First-principles data

BaSrZnTeO₆ (space group P4₂/nnm, #134)
functional: r2SCAN+rVV10
shear modulus of elasticity: 68 GPa
modulus of elasticity: 177 GPa

Hf₅Zr₃N₂ (hafnium zirconium nitride) (space group Ibam, #72)
functional: r2SCAN meta-GGA
ΔE_f: -0.73 eV/atom

La₂BiInN₂ (lanthanum bismuth indium nitride) (space group P6₃mc, #186)
functional: HSE06 hybrid DFT
magnetic moment: 0.00 μ_B/atom

cadmium silicon diarsenide (CdSiAs₂) (space group Pna2₁, #33)
functional: r2SCANh
volume per atom: 23.9 Å^3/atom

Ag₄Hg₄V₃O₁₂(AsO₄) (space group Cmc2₁, #36)
functional: r2SCAN meta-GGA
volume per atom: 14.2 Å^3/atom

RbNa₉Pt₁₄Cu₅Au (space group C2/m, #12)
functional: r2SCAN meta-GGA
ΔE_f: -0.32 eV/atom

LiAl₆Sb₆I (space group Pmn2₁, #31)
functional: HSE06 hybrid DFT
computed min. direct gap: 1.85 eV

MgPd₃Te₄ (magnesium palladium telluride) (space group P3̄m1, #164)
functional: DFT (PBEsol)
crystal density: 8.03 g cm⁻³
decomposition energy (negative if stable): 53 meV/atom
electronic density of states at the Fermi level N(E_F): 0.50 per eV per atom

Mn₃₅Sb₂O₄₀ (space group P1̄, #2)
functional: r2SCAN+U
volume per atom: 11.4 Å^3/atom

La₁₁AgNb₄O₂₈ (lanthanum silver niobium oxide) (space group Pm, #6)
functional: HSE06 hybrid DFT
volume per atom: 14.9 Å^3/atom

Sc-Mg-Cu compound ScMgCu₄ (space group F4̄3m, #216)
functional: r2SCAN meta-GGA
shear modulus of elasticity: 55 GPa
modulus of elasticity: 142 GPa

Hf3Sn2O8 (space group P21/c)
functional: r2SCAN meta-GGA
decomposition energy (negative if stable): 25 meV/atom
cohesive energy: 6.76 eV/atom

Sr3La2Pb3 (space group P63/mcm), (10-12) surface
functional: r2SCAN meta-GGA
E_surf: 0.65 J m-2

Ba₂TaNbO₅N (space group P4/nmm, #129)
functional: r2SCAN meta-GGA
ΔE_f: -2.89 eV/atom

RbHf₅Ti₂N₈ (rubidium hafnium titanium nitride) (space group P6̄m2, #187)
functional: r2SCAN meta-GGA
magnetic moment: 0.00 μ_B/atom

Al₂TaS₆ (aluminum tantalum sulfide) (space group P3̄1m, #162)
functional: r2SCAN+D4
volume per atom: 19.4 Å^3/atom

SrZr₂N₃ (strontium zirconium nitride) (space group P3̄m1, #164), (011̄3) slab
functional: DFT (PBEsol)
E_vac − E_F: 2.29 eV

sulvanite-type copper tantalum sulfide, Ni-on-Cu substitution
functional: r2SCAN, against HSE06's band edges
position of the defect's donor level below E_CBM: 2.40 eV
dopant acceptor ionisation energy from the valence-band edge: 1.71 eV
deepest defect level measured from the nearest band edge: 1.21 eV

Hg₂CdTeS₂ (space group Cc, #9)
functional: the study of doping limits (r2SCAN+rVV10, against HSE06's band edges)
E_pin(p-type) − E_VBM: 0.08 eV
n-type pinning energy below the CBM: -0.54 eV

Mn8CoNiPt6 (space group Ama2)
functional: r2SCAN meta-GGA
remark: the magnetic order is undecided
magnetic moment: 0.02 μ_B/atom

LiGdHg2Cd12S16 (space group Cm)
functional: r2SCAN+rVV10
remark: the magnetic order is undecided
magnetic moment: 0.22 μ_B/atom

Fe₂RuAl₂Si₃ (iron ruthenium aluminum silicide) (space group P1̄, #2), neutral Fe monovacancy
functional: r2SCAN meta-GGA
net moment change per monovacancy (ΔM_vac): 1.4 μB

CdSnS₂ (cadmium tin sulfide) (space group Pnma, #62)
functional: r2SCAN meta-GGA
magnetic moment: 0.00 μ_B/atom

skutterudite Co₂Ge₃S₃
functional: HSE06 hybrid DFT
computed bandgap: 1.19 eV